First-principles data

crystal  symmetry  case  method  result
Sc2B3C  Cmcm  (010) surface  the study of adsorption in HSE06 (starting from r2SCAN's structures)  H adsorption energy (HSE06) -1.23 eV; adsorption energy E_ads of CO calculated with the HSE06 hybrid functional -2.54 eV; HSE06 adsorption energy difference E_ads(H) − E_ads(CO) 1.31 eV
W6GeSi  Pmma, no. 51  -  r2SCAN  enthalpy of formation 0.0 eV atom⁻¹
CoNi2Si3  Cmmm, no. 65  (021) surface plane  r2SCAN  E_vac − EF 5.0 eV
CuBe2GaSe4  I-42m  -  r2SCAN  calculated smallest direct gap 2.08 eV